Q: What does GGA-PBEsol give for a neutral Ti-on-Al antisite in TiAlO3 in R3c (40-atom cell, from the pure elements)?
A: The energy of formation is -0.80 eV.

Task: estimate the GGA-PBE result for a neutral Nb vacancy in Sr3Nb2TiO9 in P-3m1 (30-atom cell, from the pure elements) (remark: doubtful: it includes the strain energy of another functional's geometry).
Answer: energy of formation 5.54 eV

Q: What does PBE+D3(BJ) give for a neutral Ga vacancy (next to 1 Ga and 3 S) in trigonal ordered In₀.₅Ga₀.₅S₀.₅Se₀.₅ in P3m1, no. 156 (pure-element reservoirs, 32-atom supercell) (remark: doubtful)?
A: The energy of formation is 3.04 eV.

Task: estimate the TPSS result for a neutral C vacancy (site 2 of 4) in monoclinic ordered SnSi₁.₅Ge₀.₅C₂ in Cm, no. 8 (pure-element reservoirs, 30-atom supercell) (remark: doubtful: it includes the strain energy of another functional's geometry).
Answer: energy of formation 0.98 eV

Q: What does r2SCAN meta-GGA give for a neutral Se vacancy (site 3 of 3) in Cd2Zn2SSe3 in Pm (32-atom cell, from the pure elements)?
A: The energy of formation is 3.54 eV.

Q: What does GGA-PBEsol give for a neutral O vacancy (site 2 of 3) in Si2GeO6 in C2 (36-atom cell, from the pure elements)?
A: The energy of formation is 5.44 eV.

Q: What does GGA-PBE give for a neutral La-on-Au antisite defect in tetragonal lanthanum gold silicide (LaAu₂Si₂) in I4/mmm, no. 139 (pure-element reservoirs, 25-atom supercell) (remark: doubtful: the cell, or its vacuum, may be too small for this result)?
A: The energy of formation is 1.73 eV.

Q: What does GGA-PBEsol give for a neutral native Co interstitial in rhombohedral molybdenum cobalt nickel silicide (MoCoNi₃Si₇) in R3m, no. 160 (pure-element reservoirs, 36-atom supercell)?
A: The energy of formation is -0.82 eV.

Task: estimate the SevenNet-l3i5+D3(BJ) (machine-learned potential) result for a neutral Si-on-Zr antisite defect in scheelite-type zirconium silicate (pure-element reservoirs, 24-atom supercell).
Answer: energy of formation 5.82 eV

Q: What does PET-MAD-S 1.6 (machine-learned potential) give for a neutral Se-on-W antisite defect in hexagonal tantalum tungsten selenide (TaWSe₄) in P6̄m2, no. 187 (pure-element reservoirs, 24-atom supercell) (remark: doubtful: it includes the strain energy of another functional's geometry)?
A: The energy of formation is 4.39 eV.

Task: estimate the GGA-PBEsol result for a neutral Si-on-Mg antisite defect in orthorhombic MgZnSiO₄ in Imma, no. 74 (pure-element reservoirs, 28-atom supercell).
Answer: energy of formation 4.63 eV

Q: What does GGA-PBE give for a neutral Ga vacancy (site 1 of 2) in Ga2AlAs3 in P3m1 (24-atom cell, from the pure elements)?
A: The energy of formation is 3.07 eV.

Q: What does r²SCAN+D3(BJ) give for a neutral O vacancy (next to 3 Ge) in orthorhombic ordered Ge₀.₅Sn₀.₅O₂ in Pmn2₁, no. 31 (pure-element reservoirs, 24-atom supercell) (remark: doubtful: it includes the strain energy of another functional's geometry)?
A: The energy of formation is 5.09 eV.

Q: What does RPBE give for a neutral Hf-on-Zr antisite defect in trigonal Hf₂ZrCN₂ in P3m1, no. 156 (pure-element reservoirs, 24-atom supercell) (remark: doubtful: it includes the strain energy of another functional's geometry)?
A: The energy of formation is 0.00 eV.

Task: estimate the LAK result for a neutral Ta-on-Al antisite defect in monoclinic aluminum tantalate in C2/m, no. 12 (pure-element reservoirs, 36-atom supercell) (remark: doubtful: it includes the strain energy of another functional's geometry).
Answer: energy of formation 3.62 eV

Q: What does GGA-PBE give for a neutral Zn vacancy in zincite (zinc oxide) (supercell size: 36 atoms, chemical potential limit: Zn-rich)?
A: The energy of formation is 5.24 eV.